First-principles data

Q: What does HSE give for MoTe2O7 (P21/c)?
A: The calculated direct band gap is 4.10 eV and the calculated Eg (with SOC) is 4.02 eV.

Task: estimate the PBEsol+DMFT at 600 K with no U on the anions result for Sr2CuO3 (Immm) (double counting: following, bands: pbesol, kelvin: 600).
Answer: magnetic-ion share of the DMFT DOS at the gap edge where that share is smaller (0 if gapless or if a wide band sets the gap) 0.00 %

Q: What does HSE give for MnCaSi₂O₆ (C2/c, no. 15)?
A: The calculated bandgap energy is 4.67 eV.

Q: What does r2SCAN+U give for CsCeMnO₃ (cesium cerium manganese oxide) (Cmcm, no. 63)?
A: The bulk modulus B is 44 GPa.

Task: estimate the r2SCAN+rVV10 result for half-Heusler BiIrHf.
Answer: density 14.73 g cm⁻³, atomization energy per atom 6.31 eV per atom and total density of states (TDOS) at EF 0.00 per eV per atom

Task: estimate the r²SCAN result for the (11-2) surface of Ca2CuIn3 (Cm) (remark: perhaps lowered by a distortion).
Answer: specific surface energy 0.75 J/m^2

Q: What does r2SCAN+rVV10 give for YTeBr (Pmmn)?
A: The density is 4.74 g cm⁻³, the decomposition energy (negative if stable) is 17 meV/atom and the atomization energy per atom is 4.64 eV per atom.

Q: What does r²SCAN give for Ti3SnO8 (Cmmm)?
A: The formation energy from the elements is -2.93 eV per atom.

Task: estimate the HSE result for magnesium indium sulfide (MgIn₂S₄) (Fd-3m, no. 227).
Answer: calculated direct band gap 2.75 eV and calculated Eg (with SOC) 2.73 eV

Task: estimate the r2SCAN+U result for NiSc₂IrO₆ (nickel scandium iridium oxide) (P2₁/c, no. 14).
Answer: magnetic moment per atom 0.10 μ_B/atom

Task: estimate the r²SCAN result for CsBa₂Ga₂F₁₁ (cesium barium gallium fluoride) (I4/mmm, no. 139).
Answer: density 4.59 g cm⁻³ and atomization energy per atom 4.71 eV per atom

Task: estimate the r2SCAN+rVV10 result for cesium magnesium bromide (CsMgBr₃) (P6₃/mmc, no. 194).
Answer: modulus of rigidity 8 GPa and Young's modulus E 21 GPa

Q: What does r²SCAN give for Mn₄FeGe₃ (manganese iron germanide) (P-31m, no. 162)?
A: The density is 7.39 g cm⁻³, the decomposition energy (negative if stable) is -6 meV/atom, the atomization energy per atom is 3.83 eV per atom and the total density of states (TDOS) at EF is 0.38 per eV per atom.

Q: What does r²SCAN give for BaPtI₆ (barium platinum iodide) (R-3, no. 148)?
A: The bulk modulus B is 18 GPa.

Task: estimate the diffusion Monte Carlo on cohesion (with LDA's fixed nodes) result for CN (P63/mmc).
Answer: atomisation energy per atom calculated with diffusion QMC 5.853 eV per atom

Q: What does r²SCAN give for L21 AlZrCo₂?
A: The modulus of rigidity is 99 GPa and the Young's modulus E is 244 GPa.